DFT results

According to r²SCAN, InZnSr4 in #123 has a mean atomic volume of 39.1 A^3/atom.
At the HSE level, As substituting for S (site 3 of 5) in a sheet of Hf2Zr2S5Te3 (1 in 15) shows an electronic density of states near the Fermi level (within about 0.4 eV) of 0.081 states/eV per atom.
At the r²SCAN level, a neutral missing oxygen atom (next to 1 Cu and 1 Fe) in Cu4FeLa4BaO13 in #83 (simulation box of 46 atoms) (remark: doubtful) shows a net spin magnetic moment per cell of 10.13 μB.
At the HISS level, the (100) facet of Ti5Si in #65 (thickness t = 9.8 Å) shows an electronic density of states near the Fermi level (within about 0.2 eV) of 0.729 states/eV per atom.
According to r²SCAN, the (110) facet of MoNb in #221 (thickness t = 9.0 Å) has a surface formation energy of 2.70 J/m².
According to GGA-PBEsol, NiGaO3 in R-3 has a transverse wave speed c_T in a polycrystalline solid of 2.958 km/s and a Debye temperature from elastic constants of 472.8 K.
According to mTASK, silicon replacing nitrogen (site 4 of 5) in Al4ScN5 in #8 (1/15 substitution) has a net spin magnetic moment per cell of 1 μB and a largest on-site spin moment of 0.262 μB.
At the r2SCAN+rVV10 level, indium replacing molybdenum (site 2 of 2) in Mo3TaSe6Te2 in #187 (16.7% In substitution) shows a cell length a of 3.426 Å, a unit-cell edge length c of 26.80 Å, an average bond length at the dopant site (6 nearest neighbors) of 2.698 Å and a volumetric strain based on volume per atom of 3.128 %.
According to r2SCAN+rVV10, copper replacing magnesium (site 2 of 2) in Zn3CdMg2Te6 in #1 (1/4 substitution) has a theoretical largest spacing between adjacent energy levels near the Fermi level of 1.616 eV and a theoretical energy separation between the highest filled and lowest empty states of 0.000 eV.
According to r²SCAN, the (110) facet of dicopper trioxide in #43 (thickness t = 7.5 Å) has a theoretical electronic band gap of 0.00 eV.
According to GGA-PBEsol, arsenic replacing molybdenum in barium molybdate(VI) in #15 (1/4 substitution) has a net spin magnetic moment per cell of 1 μB and a largest on-site spin moment of 0.176 μB.
At the TASK level, the (010) surface of Ca2PF in Pmmn (6.4 Å film) shows an E_vac − E_VBM of 1.33 eV.
According to r2SCAN0, a neutral missing nitrogen atom (next to 2 Al and 2 B) in AlBN2 in #115 (simulation box of 32 atoms) (remark: doubtful) has a theoretical largest spacing between adjacent energy levels near the Fermi level of 2.570 eV, a net spin magnetic moment per cell of 0.000 μB and a largest on-site spin moment of 0.000 μB.
According to PET-OMAD-S (machine-learned potential), the (100) facet of scandium sesquiselenide in #11 (thickness t = 13.0 Å) has a surface formation energy of 0.66 J/m².
According to GGA-PBEsol, Cd substituting for Ag in Au2Ag in I4/mmm (1 in 9) has an electronic density of states near the Fermi level (within about 0.4 eV) of 0.281 states/eV per atom.
According to GGA-PBEsol, a two-dimensional (2D) nanosheet of Sn2Se3S has a CBM depth below vacuum of 5.37 eV.
According to PBEsol+DMFT, hcp titanium has a largest lasting magnetic moment of any d shell in the paramagnetic regime of 0.097 μB, a largest instantaneous d-electron local moment of 1.677 μB and a QP mass enhancement of 1.199.
At the r²SCAN level, CuTiSb in #139 shows a formation energy per atom of -0.27 eV per atom.
According to GGA-PBEsol, Zr2SiGeO8 in #119 has an elastic modulus C33 of 447.0 GPa, an elastic modulus C44 of 91.33 GPa, a Poisson's ratio (Voigt–Reuss–Hill average) of 0.310, a polycrystalline P-wave velocity of 8.174 km/s, a transverse wave speed c_T in a polycrystalline solid of 4.285 km/s and a Debye temperature from elastic constants of 635.2 K.
At the r²SCAN level, a neutral missing palladium atom (11-fold site) in Pd5MnSi in #123 (simulation box of 28 atoms) shows a maximum change in position of a host atom of 0.084 Å.
At the HISS level, TlLiCl4 in #12 shows a theoretical electronic band gap of 3.91 eV.
According to HSEsol, Au11AgNb4 in #8 (far configuration) has an electronic density of states near the Fermi level (within about 0.4 eV) of 0.461 states/eV per atom.
According to GGA-PBEsol, the (11-20) facet of NiCoLa2O6 in #148 (thickness t = 5.4 Å) has a surface formation energy of 1.03 J/m².
According to LDA, Pt4WMoSi6 in #6 (remark: doubtful: it includes the strain energy of another functional's geometry) has a ΔH_mix relative to MoPt2Si3 (Pmc21) and WPt2Si3 (Pmc21) of -0.441 meV/atom.